Calculated properties

- amorphous InGaZnO4, O atom (bonded to 2 In, 1 Ga and 1 Zn; 2.93 Å from the defect) at an O vacancy (charge 0; the missing O was bonded to 3 In and 1 Ga; nearest metals In at 1.5 Å, In at 2.1 Å, Ga at 2.5 Å, In at 2.8 Å and Ga at 3.5 Å): HSE06 on r²SCAN geometries (remark: such values missed their lab check; a learned potential made the glass) quadrupole coupling C_Q of ¹⁷O 4.71 MHz